Computed values

With r²SCAN, we obtain for tetragonal Ba3LaO4 in I4/mmm, no. 139 a 5p-projected electron count per Ba site in the occupied bands of 5.8, an occupied Ba 5p band centre relative to EF of -13.96 eV, a 5d-projected electron count per La site in the occupied bands of 1.5, an occupied La 5d band centre relative to EF of -3.63 eV, a 4f-projected electron count per La site in the occupied bands of 0.2 and an occupied La 4f band centre relative to EF of -3.93 eV.
Calculations on monoclinic KLa2TaO6 in C2/m, no. 12 with r²SCAN yield a 3p-projected electron count per K site in the occupied bands of 5.9, a centroid of the occupied K 3p PDOS (E_VBM = 0) of -11.97 eV, a 5d-projected electron count per La site in the occupied bands of 1.1, a centroid of the occupied La 5d PDOS (E_VBM = 0) of -2.06 eV, a 4f-projected electron count per La site in the occupied bands of 0.2 and a centroid of the occupied La 4f PDOS (E_VBM = 0) of -1.00 eV.
Calculations on Ca2MnIr3Ge4 in P-4m2 with r²SCAN yield a 4p-projected electron count per Ge site in the occupied bands of 3.1 and an occupied Ge 4p band centre relative to EF of -3.78 eV.
Calculations on Zr3TiRh2 in P4/mmm with r²SCAN yield a 4d-projected electron count per Zr site in the occupied bands of 3.0, an occupied Zr 4d band centre relative to EF of -2.34 eV, a 3d-projected electron count per Ti site in the occupied bands of 2.9, an occupied Ti 3d band centre relative to EF of -1.14 eV, a 4d-projected electron count per Rh site in the occupied bands of 8.3 and an occupied Rh 4d band centre relative to EF of -3.20 eV.
Calculations on tetragonal In2MoO6 in P4_2/mnm, no. 136 with r²SCAN yield a 2p-projected electron count per O site in the occupied bands of 4.8 and a centroid of the occupied O 2p PDOS (E_VBM = 0) of -2.43 eV.
Calculations on monoclinic LiYMg2S4 in P2/m, no. 10 with r²SCAN yield a 4d-projected electron count per Y site in the occupied bands of 1.8, a 3p-projected electron count per S site in the occupied bands of 5.2 and a centroid of the occupied S 3p PDOS (E_VBM = 0) of -1.99 eV.
Calculations on orthorhombic Sr2AuGeSi2 in Fmmm, no. 69 with r²SCAN yield a 5d-projected electron count per Au site in the occupied bands of 9.7, an occupied Au 5d band centre relative to EF of -5.38 eV, a 4s-projected electron count per Ge site in the occupied bands of 1.5, an occupied Ge 4s band centre relative to EF of -9.01 eV, a 4p-projected electron count per Ge site in the occupied bands of 3.5 and an occupied Ge 4p band centre relative to EF of -2.93 eV.
Calculations on rhombohedral Pb3As2Te2S4 in R-3m, no. 166 with r2SCAN+rVV10 yield a 6s-projected electron count per Pb site in the occupied bands of 1.9, a centroid of the occupied Pb 6s PDOS (E_VBM = 0) of -7.35 eV, a 6p-projected electron count per Pb site in the occupied bands of 1.6, a 4s-projected electron count per As site in the occupied bands of 1.9, a centroid of the occupied As 4s PDOS (E_VBM = 0) of -10.58 eV and a 4p-projected electron count per As site in the occupied bands of 2.8.
With r2SCAN+U, we obtain for Fe2(TeO3)3 in Pnma a 3d-projected electron count per Fe site in the occupied bands of 5.6, a centroid of the occupied Fe 3d PDOS (E_VBM = 0) of -5.83 eV, a 5s-projected electron count per Te site in the occupied bands of 1.4, a centroid of the occupied Te 5s PDOS (E_VBM = 0) of -8.04 eV, a 5p-projected electron count per Te site in the occupied bands of 1.9 and a centroid of the occupied Te 5p PDOS (E_VBM = 0) of -4.27 eV.
With r²SCAN, we obtain for Rb2Zn(H2P2O7)2·2H2O in P-1 a 3p-projected electron count per P site in the occupied bands of 1.1, a centroid of the occupied P 3p PDOS (E_VBM = 0) of -5.22 eV, a 2p-projected electron count per O site in the occupied bands of 5.1 and a centroid of the occupied O 2p PDOS (E_VBM = 0) of -2.90 eV.
Calculations on orthorhombic In2SnSiP4 in Fmm2, no. 42 with r²SCAN yield a 5s-projected electron count per In site in the occupied bands of 1.0, an occupied In 5s band centre relative to EF of -6.88 eV, a 5p-projected electron count per In site in the occupied bands of 1.7, a 5s-projected electron count per Sn site in the occupied bands of 1.7, an occupied Sn 5s band centre relative to EF of -6.45 eV and a 5p-projected electron count per Sn site in the occupied bands of 2.0.
With r²SCAN, we obtain for rhombohedral CoCu in R-3m, no. 166 a 3d-projected electron count per Co site in the occupied bands of 7.8, an occupied Co 3d band centre relative to EF of -2.84 eV, a 3d-projected electron count per Cu site in the occupied bands of 9.8 and an occupied Cu 3d band centre relative to EF of -3.09 eV.
Calculations on Sr2MgPt3Al4 in P-4m2 with r²SCAN yield a 5d-projected electron count per Pt site in the occupied bands of 9.2, an occupied Pt 5d band centre relative to EF of -3.62 eV, a 3p-projected electron count per Al site in the occupied bands of 2.4 and an occupied Al 3p band centre relative to EF of -2.81 eV.
With r²SCAN, we obtain for trigonal Cs3KOs2O8 in P-3m1, no. 164 a 5p-projected electron count per Cs site in the occupied bands of 5.9, a centroid of the occupied Cs 5p PDOS (E_VBM = 0) of -8.81 eV, a 3p-projected electron count per K site in the occupied bands of 6.0, a centroid of the occupied K 3p PDOS (E_VBM = 0) of -13.77 eV, a 5d-projected electron count per Os site in the occupied bands of 5.1 and a centroid of the occupied Os 5d PDOS (E_VBM = 0) of -6.00 eV.
With r2SCAN+rVV10, we obtain for AlIrCl6 in C2 a 3p-projected electron count per Al site in the occupied bands of 1.5, a 5d-projected electron count per Ir site in the occupied bands of 7.4, a centroid of the occupied Ir 5d PDOS (E_VBM = 0) of -2.25 eV, a 3p-projected electron count per Cl site in the occupied bands of 5.3 and a centroid of the occupied Cl 3p PDOS (E_VBM = 0) of -3.44 eV.
With r²SCAN, we obtain for tetragonal BaRuRhAs2 in I-4m2, no. 119 a 5p-projected electron count per Ba site in the occupied bands of 6.0, an occupied Ba 5p band centre relative to EF of -14.39 eV, a 4d-projected electron count per Ru site in the occupied bands of 7.4, an occupied Ru 4d band centre relative to EF of -2.80 eV, a 4d-projected electron count per Rh site in the occupied bands of 8.3 and an occupied Rh 4d band centre relative to EF of -3.26 eV.